Calculated properties

crystal & space group & case & functional & remark & result \\
\hline
intermetallic TiAu$_{2}$ & I4/mmm, No. 139 & +1.2% biaxial strain in the (100) plane & PBEsol+DMFT & - & largest persistent d-electron local moment in the paramagnet 0.428 Bohr magnetons; highest instantaneous on-site magnetic moment of the d electrons 1.688 Bohr magnetons; ratio of the quasiparticle effective mass to the band mass 1.493 \\
PdPtSi & F-43m & - & PBEsol+DMFT & - & largest persistent d-electron local moment in the paramagnet 0.019 Bohr magnetons; highest instantaneous on-site magnetic moment of the d electrons 0.755 Bohr magnetons; ratio of the quasiparticle effective mass to the band mass 1.014 \\
intermetallic TiNiCoAl & F-43m, No. 216 & - & PBEsol+DMFT & - & largest persistent d-electron local moment in the paramagnet 0.384 Bohr magnetons; highest instantaneous on-site magnetic moment of the d electrons 1.592 Bohr magnetons; ratio of the quasiparticle effective mass to the band mass 1.522 \\
titanium gallium silicide (TiGaSi) & Cmcm, No. 63 & -0.8% uniaxial strain along [010] & PBEsol+DMFT & - & largest persistent d-electron local moment in the paramagnet 0.133 Bohr magnetons; highest instantaneous on-site magnetic moment of the d electrons 1.635 Bohr magnetons; ratio of the quasiparticle effective mass to the band mass 1.131 \\
TiSi$_{2}$C$_{3}$ & P6$_{3}$mc, No. 186 & +2% uniaxial strain along [0001] & PBEsol+DMFT & - & largest persistent d-electron local moment in the paramagnet 0.015 Bohr magnetons; highest instantaneous on-site magnetic moment of the d electrons 1.463 Bohr magnetons \\
intermetallic ZrTiV$_{10}$ & C2/m, No. 12 & - & PBEsol+DMFT & - & largest persistent d-electron local moment in the paramagnet 0.682 Bohr magnetons; highest instantaneous on-site magnetic moment of the d electrons 2.029 Bohr magnetons; ratio of the quasiparticle effective mass to the band mass 1.409 \\
intermetallic MgNi$_{2}$Ga & P4/mmm, No. 123 & on the lattice of MgPt2Ga & PBEsol+DMFT & - & largest persistent d-electron local moment in the paramagnet 0.083 Bohr magnetons; highest instantaneous on-site magnetic moment of the d electrons 0.970 Bohr magnetons; ratio of the quasiparticle effective mass to the band mass 1.455 \\
intermetallic HfTiTaPd & P4mm, No. 99 & - & PBEsol+DMFT & - & largest persistent d-electron local moment in the paramagnet 0.142 Bohr magnetons; highest instantaneous on-site magnetic moment of the d electrons 1.635 Bohr magnetons; ratio of the quasiparticle effective mass to the band mass 1.075 \\
manganese platinum oxide (MnPt$_{3}$O$_{6}$) & Cmmm, No. 65 & - & PBEsol+DMFT & not the ground state & largest persistent d-electron local moment in the paramagnet 4.855 Bohr magnetons; highest instantaneous on-site magnetic moment of the d electrons 4.870 Bohr magnetons \\
calcium lutetium nickel arsenide (CaLuNi$_{2}$As$_{2}$) & P-3m1, No. 164 & - & PBEsol+DMFT & - & largest persistent d-electron local moment in the paramagnet 0.058 Bohr magnetons; highest instantaneous on-site magnetic moment of the d electrons 0.942 Bohr magnetons; ratio of the quasiparticle effective mass to the band mass 1.245 \\
intermetallic TiCo$_{2}$In & Fm-3m, No. 225 & - & PBEsol+DMFT & - & largest persistent d-electron local moment in the paramagnet 0.470 Bohr magnetons; highest instantaneous on-site magnetic moment of the d electrons 1.595 Bohr magnetons; ratio of the quasiparticle effective mass to the band mass 1.952 \\
intermetallic Rh$_{2}$CdGa$_{3}$ & Fmmm, No. 69 & - & PBEsol+DMFT & - & largest persistent d-electron local moment in the paramagnet 0.029 Bohr magnetons; highest instantaneous on-site magnetic moment of the d electrons 1.143 Bohr magnetons; ratio of the quasiparticle effective mass to the band mass 1.050 \\
WCo5 & P-62m & - & PBEsol+DMFT & - & largest persistent d-electron local moment in the paramagnet 0.358 Bohr magnetons; highest instantaneous on-site magnetic moment of the d electrons 1.502 Bohr magnetons; ratio of the quasiparticle effective mass to the band mass 1.613 \\
intermetallic Co$_{4}$Ag & Immm, No. 71 & - & PBEsol+DMFT & - & largest persistent d-electron local moment in the paramagnet 1.058 Bohr magnetons; highest instantaneous on-site magnetic moment of the d electrons 1.687 Bohr magnetons; ratio of the quasiparticle effective mass to the band mass 2.799 \\
Nb2GaAl3 & R-3m & - & PBEsol+DMFT & - & largest persistent d-electron local moment in the paramagnet 0.131 Bohr magnetons; highest instantaneous on-site magnetic moment of the d electrons 1.753 Bohr magnetons; ratio of the quasiparticle effective mass to the band mass 1.098 \\
TiSnS$_{3}$Se & Pm, No. 6 & at 2 GPa & PBEsol+DMFT & - & largest persistent d-electron local moment in the paramagnet 0.000 Bohr magnetons; highest instantaneous on-site magnetic moment of the d electrons 1.428 Bohr magnetons; ratio of the quasiparticle effective mass to the band mass 1.023 \\